Calculated properties

AgCd2GaO4 (C2) was studied in DFT-r2SCAN (remark: doubtful: the gap is so narrow that the bands may be crossed or inverted), where its calculated VBM–CBM gap equals 0.0 eV.
trigonal Sn5Ge10Si (P3m1) was studied in SG4, where its calculated VBM–CBM gap equals 0.0 eV.
Within DFT-r2SCAN, orthorhombic Ba4ZnAg2Al (Pmm2) (Pmm2 order with 50% unlike pairs) is found to have a calculated VBM–CBM gap of 0.0 eV.
Within DFT-HSE06, monoclinic Pb5SSe4 (C2/m) (-1% biaxial strain in the (001) plane) is found to have a calculated VBM–CBM gap of 0.6 eV.
orthorhombic La2NiSb (Pnma) was studied in HSEsol, where its calculated VBM–CBM gap equals 0.0 eV.
Within BEEF-vdW, monoclinic Mo2Ir3Co3 (Pm) (+1.5% uniaxial strain along [100]) is found to have a calculated VBM–CBM gap of 0.0 eV.
trigonal KCdCrBr6 (P312) (+1% biaxial strain in the (0001) plane) was studied in DD-PBE0, where its calculated VBM–CBM gap equals 4.1 eV.
Within mBEEF, CaZn (Pm-3m) is found to have a calculated VBM–CBM gap of 0.0 eV.
trigonal SnGeSi (P-3m1) was studied in HISS, where its calculated VBM–CBM gap equals 0.0 eV.
trigonal CaBiAsO6 (P312) was studied in revTPSS, where its calculated VBM–CBM gap equals 1.7 eV.
cubic Ba2GaNbO6 (Fm-3m) was studied in TASK, where its calculated VBM–CBM gap equals 4.3 eV.
Within HISS, orthorhombic PdGe2 (Cmce) (on the lattice of CoGe2) is found to have a calculated VBM–CBM gap of 0.0 eV.
tetragonal Y2PN2 (I4/mmm) (on the lattice of U2PN2) was studied in PBEsol+SOC, where its calculated VBM–CBM gap equals 0.0 eV.
cubic GeC2P4 (Pn-3m) was studied in HSE12s, where its calculated VBM–CBM gap equals 0.0 eV.
tetragonal NaCd2InSe4 (I-42m) was studied in evGW@r2SCAN, where its calculated VBM–CBM gap equals 2.3 eV.
monoclinic Ru4CoIr7 (C2) was studied in WC, where its calculated VBM–CBM gap equals 0.0 eV.